Sc4RuCu2Ga [R-3m] | r²SCAN | rigidity modulus 50.1 GPa | Young's modulus of elasticity 130 GPa | Poisson's coefficient ν 0.29 | ρ 5.75 g/cm³ | modulus of hydrostatic compression 105 GPa | universal anisotropy factor AU 0.27
In3PtPdTi3 [No. 174] | r²SCAN | average QTAIM atomic volume of Ti 11.3 Å3 | average QTAIM atomic volume of Pd 21.3 Å3 | average QTAIM atomic volume of Pt 23.2 Å3 | average QTAIM atomic volume of In 22.2 Å3
TlFrBr2 [No. 166] | r2SCAN+rVV10 | Fr-site Vzz -11.1 ×10²¹ V/m² | (Vxx − Vyy)/Vzz at the Fr site 0.00 | Tl-site Vzz 3.16 ×10²¹ V/m² | (Vxx − Vyy)/Vzz at the Tl site 0.00 | Br-site Vzz -0.42 ×10²¹ V/m² | (Vxx − Vyy)/Vzz at the Br site 0.00
LaCsGeS4 [No. 11] | r2SCAN+rVV10 shifted to the HSE06 gap | index of refraction at 589 nm for light polarized 34° from the c-axis 2.23 | refractive index at 589 nm for light polarized along b 2.28 | refractive index for 589 nm light polarised at an angle of 15° to the a-axis 2.32